DFT results

Compound & Symmetry & Functional & Result & experimental value \\
\hline
Mg2STe & P3m1 & DFT (PBEsol) & D$_{calc}$ 3.140 g cm⁻³; average nearest-neighbor distance 2.553 Å; lattice constant a 4.276 Å; cell parameter along the c axis 13.91 Å; ⟨d$_{NN}$⟩ (Mg site, 4-fold coordination) 2.624 Å & - \\
AlNbO$_{4}$ & Pmn2$_{1}$ & DFT (PBEsol) & D$_{calc}$ 3.879 g cm⁻³; average nearest-neighbor distance 1.864 Å; lattice constant a 3.167 Å; length of lattice vector b 9.920 Å; cell parameter along the c axis 5.011 Å; ⟨d$_{NN}$⟩ (Al site, 7-fold coordination) 2.403 Å & - \\
NaGaSeTe & P3m1 & PBE+D3(BJ) & D$_{calc}$ 4.274 g cm⁻³; average nearest-neighbor distance 2.681 Å; lattice constant a 3.925 Å; cell parameter along the c axis 17.43 Å; ⟨d$_{NN}$⟩ (Na site, 4-fold coordination) 2.979 Å & - \\
HfO2 & C2/m & DFT (PBE) & D$_{calc}$ 7.952 g cm⁻³; average nearest-neighbor distance 1.998 Å; lattice constant a 13.17 Å; length of lattice vector b 3.980 Å; cell parameter along the c axis 7.017 Å; β angle of the conventional unit cell 107.1 deg & HfO2 (tetragonal, P42/nmc): density = 10 g/cm³ \\
MnCrGe$_{2}$ & Fm$\bar{3}$m & DFT (LDA) & D$_{calc}$ 8.562 g cm⁻³; average nearest-neighbor distance 2.514 Å; lattice constant a 5.805 Å; ⟨d$_{NN}$⟩ (Ge site, 8-fold coordination) 2.514 Å & - \\
LaSi$_{2}$ & I4/mmm & DFT (r2SCAN) & D$_{calc}$ 4.136 g cm⁻³; average nearest-neighbor distance 2.466 Å; lattice constant a 4.371 Å; cell parameter along the c axis 8.198 Å; mean distance between the Si site and its first-shell neighbors 2.199 Å & LaSi2 (tetragonal, ThSi2 type, I41/amd): density = 5 g/cm³ \\
RuNi$_{3}$Si$_{4}$ & Pm & DFT (PBE) & D$_{calc}$ 6.410 g cm⁻³; average nearest-neighbor distance 2.324 Å; lattice constant a 5.436 Å; length of lattice vector b 3.078 Å; cell parameter along the c axis 6.030 Å; β angle of the conventional unit cell 90.15 deg & - \\
CuTe & Fm$\bar{3}$m & DFT (PBEsol) & D$_{calc}$ 8.082 g cm⁻³; average nearest-neighbor distance 2.698 Å; lattice constant a 5.396 Å; ⟨d$_{NN}$⟩ (Te site, 6-fold coordination) 2.698 Å & CuTe (Pmmn): density = 7.1 g/cm³ \\
ZrSi$_{2}$C$_{2}$Sn & Imm2 & DFT (PBE) & D$_{calc}$ 5.056 g cm⁻³; average nearest-neighbor distance 2.089 Å; lattice constant a 3.088 Å; length of lattice vector b 3.178 Å; cell parameter along the c axis 19.42 Å; ⟨d$_{NN}$⟩ (Zr site, 2-fold coordination) 2.834 Å & - \\
NiPt & R-3m & DFT (PBE) & D$_{calc}$ 15.53 g cm⁻³; average nearest-neighbor distance 2.641 Å; lattice constant a 2.715 Å; cell parameter along the c axis 12.75 Å; d$_{min}$(Pt–any atom) 2.641 Å & - \\
Au3In3N2P2 & P4mm & DFT (PBEsol) & D$_{calc}$ 9.098 g cm⁻³; average nearest-neighbor distance 2.316 Å; lattice constant a 4.190 Å; cell parameter along the c axis 10.66 Å; mean distance between the P site and its first-shell neighbors 3.271 Å & - \\
KGaSSe & P-6m2 & rVV10 & D$_{calc}$ 3.136 g cm⁻³; average nearest-neighbor distance 2.760 Å; lattice constant a 3.654 Å; cell parameter along the c axis 20.13 Å; ⟨d$_{NN}$⟩ (K site, 4-fold coordination) 3.279 Å & - \\